r²SCAN with a full core hole predicts that an O atom (neighbours Ga at 1.81 Å (which has 4 O), Zn at 1.88 Å (4 O), Zn at 1.91 Å (4 O); 2.96 Å from the defect) at an O vacancy (charge +2; the missing O was bonded to 1 Ga and 3 Zn; nearest metals Zn at 2.0 Å, Zn at 2.5 Å, Zn at 2.7 Å, Ga at 2.8 Å and Ga at 3.1 Å) in amorphous InGaZnO_x (In/Ga/Zn molar ratio 1/3/6) (1 eV broadening, energies calibrated against the measured ZnO peak) (remark: such values missed their lab check; a learned potential made the glass; includes a lasting rearrangement of the glass) has an onset of the O K-edge absorption (where the cross-section reaches 0.25 Mb) of 531.95 eV, a centroid of the O K-edge absorption (over 528 to 548 eV) of 538.99 eV, a peak energy of the O K-edge absorption (1st of 3 peaks) of 534.4 eV, a peak energy of the O K-edge absorption (2nd of 3 peaks) of 537.8 eV and a peak energy of the O K-edge absorption (3rd of 3 peaks) of 543.5 eV.
r²SCAN with half a core hole gives an O atom (neighbours Zn at 2.02 Å (which has 4 O), Zn at 2.04 Å (4 O), In at 2.06 Å (5 O), In at 2.16 Å (6 O)) in amorphous InGaZnO4 (defect-free, quenched sample 4, 1 eV broadening, energy scale calibrated to ZnO's measured peak) (remark: such values missed their lab check; a learned potential made the glass) an onset of the O K-edge absorption (where the cross-section reaches 0.25 Mb) of 531.64 eV, a centroid of the O K-edge absorption (over 528 to 548 eV) of 538.88 eV, a peak energy of the O K-edge absorption (1st of 2 peaks) of 535.3 eV and a peak energy of the O K-edge absorption (2nd of 2 peaks) of 537.9 eV.
r²SCAN with half a core hole gives an O atom (neighbours Ga at 1.82 Å (which has 4 O), Ga at 1.91 Å (6 O), Zn at 2.00 Å (5 O)) in amorphous InGaZnO_x (In/Ga/Zn molar ratio 1/3/2) (defect-free, melt-quenched sample 1, broadened by 1 eV, energy scale aligned to the experimental peak of ZnO) (remark: such values missed their lab check; a learned potential made the glass) an onset of the O K-edge absorption (where the cross-section reaches 0.25 Mb) of 532.54 eV, a centroid of the O K-edge absorption (over 528 to 548 eV) of 539.29 eV, a peak energy of the O K-edge absorption (1st of 3 peaks) of 535.5 eV, a peak energy of the O K-edge absorption (2nd of 3 peaks) of 542.0 eV and a peak energy of the O K-edge absorption (3rd of 3 peaks) of 547.3 eV.
LAK with a full core hole on r²SCAN geometries predicts that an O atom (neighbours Zn at 1.98 Å (which has 5 O), Zn at 1.99 Å (5 O), Zn at 2.00 Å (5 O), In at 2.12 Å (5 O)) in amorphous InGaZnO_x (In/Ga/Zn molar ratio 5/1/6) (defect-free, melt-quenched sample 4, broadened by 1 eV, energy scale aligned to the experimental peak of ZnO) (remark: such values missed their lab check; a learned potential made the glass) has an onset of the O K-edge absorption (where the cross-section reaches 0.25 Mb) of 532.10 eV, a centroid of the O K-edge absorption (over 528 to 548 eV) of 538.69 eV, a peak energy of the O K-edge absorption (1st of 3 peaks) of 535.7 eV, a peak energy of the O K-edge absorption (2nd of 3 peaks) of 544.6 eV and a peak energy of the O K-edge absorption (3rd of 3 peaks) of 546.9 eV.
r²SCAN with a full core hole predicts that an O atom (neighbours Ga at 1.83 Å (which has 4 O), Ga at 2.06 Å (5 O), In at 2.07 Å (5 O)) in amorphous InGaZnO_x (In/Ga/Zn molar ratio 3/1/1) (defect-free, melt-quenched sample 3, broadened by 1 eV, energy scale aligned to the experimental peak of ZnO) (remark: such values missed their lab check; a learned potential made the glass) has an onset of the O K-edge absorption (where the cross-section reaches 0.25 Mb) of 531.62 eV, a centroid of the O K-edge absorption (over 528 to 548 eV) of 538.62 eV, a peak energy of the O K-edge absorption (1st of 3 peaks) of 534.8 eV, a peak energy of the O K-edge absorption (2nd of 3 peaks) of 539.9 eV and a peak energy of the O K-edge absorption (3rd of 3 peaks) of 544.3 eV.
LAK with a full core hole on r²SCAN geometries predicts that the mean spectrum of 8 random O atoms in amorphous InGaZnO_x (In/Ga/Zn molar ratio 4/1/1) (defect-free, melt-quenched sample 3, broadened by 1 eV, energy scale aligned to the experimental peak of ZnO) (remark: such values missed their lab check; a learned potential made the glass) has an onset of the O K-edge absorption (where the cross-section reaches 0.25 Mb) of 531.65 eV, a centroid of the O K-edge absorption (over 528 to 548 eV) of 538.26 eV, a peak energy of the O K-edge absorption (1st of 2 peaks) of 533.7 eV and a peak energy of the O K-edge absorption (2nd of 2 peaks) of 537.2 eV.
LAK with a full core hole on r²SCAN geometries predicts that an O atom (neighbours Ga at 1.86 Å (which has 4 O), Ga at 1.89 Å (5 O), Ga at 1.94 Å (5 O)) in amorphous-phase Ga2O3 (defect-free, melt-quenched sample 1, broadened by 1 eV, energy scale aligned to the experimental peak of ZnO) (remark: such values missed their lab check; a learned potential made the glass) has an onset of the O K-edge absorption (where the cross-section reaches 0.25 Mb) of 533.09 eV, a centroid of the O K-edge absorption (over 528 to 548 eV) of 538.66 eV, a peak energy of the O K-edge absorption (1st of 3 peaks) of 535.0 eV, a peak energy of the O K-edge absorption (2nd of 3 peaks) of 536.7 eV and a peak energy of the O K-edge absorption (3rd of 3 peaks) of 542.2 eV.
r²SCAN with a full core hole predicts that an O atom (neighbours Zn at 1.97 Å (which has 5 O), Zn at 1.98 Å (4 O), Zn at 2.02 Å (5 O), In at 2.21 Å (6 O)) in indium zinc oxide (amorphous, 1 In per 3 Zn) (defect-free, melt-quenched sample 1, broadened by 1 eV, energy scale aligned to the experimental peak of ZnO) (remark: such values missed their lab check; a learned potential made the glass) has an onset of the O K-edge absorption (where the cross-section reaches 0.25 Mb) of 531.87 eV, a centroid of the O K-edge absorption (over 528 to 548 eV) of 538.53 eV, a peak energy of the O K-edge absorption (1st of 5 peaks) of 533.7 eV, a peak energy of the O K-edge absorption (2nd of 5 peaks) of 536.0 eV, a peak energy of the O K-edge absorption (3rd of 5 peaks) of 537.2 eV and a peak energy of the O K-edge absorption (4th of 5 peaks) of 540.2 eV.